{"formula": "aqueous oxidation of the Ge-Ge bond of GeH2(GeH3)-GeH3 (a cluster model of germanium) by H2O2 with F⁻", "case": "3 further explicit waters, etchant at 1 mol/L, its parts already together, one-step oxidation", "xc": "B3LYP-D4/C-PCM", "remark": "this method missed its lab check; ωB97M-V's barriers for Ge and SiGe are far above those from measured etch rates", "Gibbs energy change at 25 °C on going from the structure at the foot of the ωB97M-V barrier to the one at its top [kJ mol⁻¹]": 143.1}
{"formula": "Cl at the coincidence interface of Ir(111) with N-terminated wurtzite AlN(000-1)", "case": "one solute atom per 0.77 nm², matched at 4:3 surface cells, rotated by 30°, AlN strained by 1% and 1%", "xc": "RPBE", "remark": "the same calculation in r2SCAN missed its lab check; an idealized interface, with no sites tried inside the AlN; includes a transfer of charge that parted faces wouldn't have", "free-surface minus interface segregation energy per solute atom (Rice-Wang, negative = embrittling), with the solute on the AlN fracture surface [eV]": -3.11}
{"formula": "Yb-doped polar orthorhombic HfO2 (Pca2₁) with Yb on 6.25% of cation sites and charge-compensating vacancies on 1.56% of O sites", "case": "stress-free, one quasi-random Hf30Yb2O63 cell", "xc": "r²SCAN+rVV10", "ECN of Yb": 6.3, "mean bond length around Yb [Å]": 2.226, "ECN of Hf": 6.7, "mean bond length around Hf [Å]": 2.129, "ECN of O": 3.4, "mean bond length around O [Å]": 2.132}
{"formula": "oxygen vacancy (V_O) in amorphous indium gallium zinc oxide with In:Ga:Zn = 1:3:6", "case": "154-atom sample no. 2", "xc": "HISS + transition-state theory with r²SCAN prefactors", "remark": "a learned potential made the glass; not checked against measurements; corrected for the glass's own relaxation", "common logarithm of the defect's effective diffusion coefficient in cm² s⁻¹, 100 °C, EF = EC, trapping at charge 0 included": -29.9, "common logarithm of the defect's effective diffusion coefficient in cm² s⁻¹, 200 °C, EF = EC, trapping at charge 0 included": -23.5, "common logarithm of the defect's effective diffusion coefficient in cm² s⁻¹, 300 °C, EF = EC, trapping at charge 0 included": -19.3, "common logarithm of the defect's effective diffusion coefficient in cm² s⁻¹, 400 °C, EF = EC, trapping at charge 0 included": -16.5}
{"formula": "electron-impact dissociative attachment of PH(CF3) gas forming P(CF3) and H⁻", "xc": "ωB97M-V//ωB97X-D3(BJ)", "remark": "not checked against measurements", "thermodynamic threshold energy at 0 K [eV]": 2.56}
{"formula": "Si(100)-(2×1), with one H on each dimer atom", "case": "etch step (*Ge)(*Si)(*SiH)SiF + HF(g) → (*Ge)(*SiH)SiF2 + *SiH (HF breaking the Si-Si back bond; Ge in place of one of the site's Si neighbours), 1.18 nm² cell", "xc": "transition-state theory on HSE06-D3(BJ)//r²SCAN+rVV10", "remark": "r2SCAN+rVV10 missed its lab check on barriers", "base-10 logarithm of the forward rate per unoccupied site in s⁻¹, from the gas at 1 Torr, 25 °C": -19.4, "base-10 logarithm of the forward rate per unoccupied site in s⁻¹, from the gas at 1 Torr, 250 °C": -9.8, "base-10 logarithm of the forward rate per unoccupied site in s⁻¹, from the gas at 1 Torr, 600 °C": -4.6, "log10 of the surface reaction rate constant in s⁻¹ at 25 °C, from the adsorbed state": -14.7, "log10 of the surface reaction rate constant in s⁻¹ at 250 °C, from the adsorbed state": -3.1, "log10 of the surface reaction rate constant in s⁻¹ at 600 °C, from the adsorbed state": 3.0}
{"formula": "monoclinic Hf0.5Zr0.5O2 of space group P21/c doped with Gd (12.5% of cation sites) and Ge (6.25% of cation sites), compensated by vacancies on 3.12% of O sites", "case": "stress-free, one quasi-random Hf13Zr13Gd4Ge2O62 cell", "xc": "r²SCAN+rVV10", "remark": "not checked against measurements; 4f levels left out", "theoretical bandgap (counting any defect levels) [eV]": 4.09}
{"formula": "CaF2", "sg": "Fm-3m, cubic", "case": "zirconium atom occupying a calcium lattice site", "xc": "r2SCAN", "nearest-neighbour distance dNN of Zr (neighbour: F), charge +2 [Å]": 2.14, "Zr off-site displacement, q = +2 [Å]": 0.00}